DFT results

At the HSE level, cubic CoO (Fm-3m, no. 225) (+1.6% (110) biaxial strain) (remark: not the ground state) shows a maximum local spin moment of 2.706 Bohr magnetons. Experiment gives unstrained CoO (Fm-3m) an ordered moment of 3.8 μB (for Co, bulk).
At the r²SCAN level, Cr2B3 (Cmcm, no. 63) (uniaxial strain ∥ [010]: -1%) shows a mean density of states in a window of roughly ±0.2 eV centred on E_F of 0.599 states/eV per atom, an elastic strain energy of 1.487 meV/atom and a stress along the uniaxial loading direction (positive for tension) of -5.779 GPa.
According to HSE, PtCu5In4 (P3m1, no. 156) (remark: doubtful) has a mean density of states in a window of roughly ±0.2 eV centred on E_F of 0.316 states/eV per atom.
At the LDA level, Fe3Ir13 (Amm2) shows a theoretical VBM–CBM gap of 0.00 eV.
According to r²SCAN, Mn6Al2BC (R-3m, no. 166) has a density of 5.302 g/cc, a mean nearest-neighbor separation of 2.151 Å, a unit cell dimension a of 5.647 Å, a c lattice constant of 27.65 Å and an average Mn-site bond length (2 nearest neighbors) of 1.996 Å.
According to r²SCAN, Sc4ZrN5 (I4/m) (-0.5% biaxial strain in the (100) plane) has a c lattice constant of 4.488 Å, a density of 4.968 g/cc, a mean nearest-neighbor separation of 2.238 Å, a minimum first-shell coordination distance d_min of N of 2.235 Å, a first-shell N bond distance (max.) of 2.272 Å and a lattice strain Δd/d_0 of the (100) planes of 0.244 %.
According to r²SCAN, Hf6Co4Cu5Au (Amm2, no. 38) (uniaxial strain ∥ [001]: -1.6%) has a first-shell Hf bond distance (max.) of 2.597 Å and an average lateral strain of 0.537 %.
At the evGW0@r²SCAN level, ordered Cs0.5K0.5O4Br0.5Cl0.5 (R3m, no. 160) shows a strong optical absorption onset E_onset at 10 μm⁻¹ of 10.15 eV, a power reflection coefficient at 589 nm of 3.928 %, a refractive index at 589 nm of 1.494, an optical extinction coefficient at a wavelength of 589 nm of 0.000, a refractive index at 193 nm of 1.568 and an optical extinction coefficient at a wavelength of 193 nm of 0.000.
According to r²SCAN+D3(BJ), C2H7N3S2 (P-1, no. 2) has an atomic volume of 9.6 Å³/atom.
According to r²SCAN+D3(BJ), CH4N2Te (P21212, no. 18) (remark: doubtful) has a conduction-band effective mass of 1.32 mₑ.
According to PET-OMat-S (machine-learned potential), Fe3CoPtNi (P4mm, no. 99) has a formation energy per atom of -0.03 eV per atom.
According to HSE, AgNi2Sn4 (R-3m, no. 166) (remark: doubtful: it includes the strain energy of another functional's geometry) has a formation energy per atom of -0.17 eV per atom.
According to HSE, Mg4Pd3In (P4/mmm, no. 123) has a mean density of states in a window of roughly ±0.2 eV centred on E_F of 0.276 states/eV per atom.
According to WC, Ba2CaB2Se6 (C2/m, no. 12) (remark: doubtful: it includes the strain energy of another functional's geometry) has a formation energy per atom of -1.13 eV per atom.
At the MACE-MPA-0 (machine-learned potential) level, B2 RuAl (Pm-3m, no. 221) (+0.8% (110) biaxial strain) shows an elastic strain energy of 2.044 meV/atom and an average of the two in-plane principal stresses (tension taken as positive) of 2.949 GPa.
According to optPBE-vdW, ordered ZnSe0.25S0.25Te0.5 (Aem2, no. 39) has a theoretical VBM–CBM gap of 0.99 eV.
At the HSE level, Zn2AlNO2 (Cmc21, no. 36) shows a formation energy per atom of -1.61 eV per atom.
At the LDA level, Co3AgAl4 (P4/mmm, no. 123) (at a pressure of 1.5 GPa) shows a mean density of states in a window of roughly ±0.2 eV centred on E_F of 0.496 states/eV per atom.
According to r²SCAN, TaW2Re4 (I4mm) has a density of 19.70 g/cc, a mean nearest-neighbor separation of 2.700 Å, a unit cell dimension a of 3.141 Å, a c lattice constant of 22.10 Å and an average Ta-site bond length (8 nearest neighbors) of 2.751 Å.
At the r²SCAN level, LaSn2BiO6 (R-3) shows a formation energy per atom of -1.74 eV per atom.
According to r²SCAN+rVV10, CsCl-type LaSb has a mean density of states in a window of roughly ±0.2 eV centred on E_F of 0.523 states/eV per atom and an avg. Fermi velocity v_F of 3.578 10⁵ m/s.
According to GGA-PBEsol, MoO2 (Pa-3, no. 205) (using the RuO2 cell parameters) (remark: doubtful) has a G_Hill of 89.40 GPa, a Young's modulus E in the Hill approximation of 247.6 GPa, an elastic stiffness c11 of 451.9 GPa, an elastic stiffness c12 of 310.9 GPa, an elastic stiffness c44 of 104.8 GPa and a Hill-averaged Poisson ratio of 0.385.
According to SevenNet-0+D3(BJ) (machine-learned potential), W2MoSe4Te2 (P3m1, no. 156) has an atomic volume of 21.9 Å³/atom.
According to MACE-MPA-0 (machine-learned potential), Nb2Ta3Mo4 (P-3m1, no. 164) (remark: without LO-TO splitting) has a highest-frequency Γ mode without LO–TO splitting of 217 1/cm.